First-principles data

Ta3WTi2C6 (tantalum tungsten titanium carbide) (P-1), neutral Ta-on-Ti antisite, 24-atom cell | r²SCAN | N(E) within ~0.4 eV of EF 0.291 states/eV per atom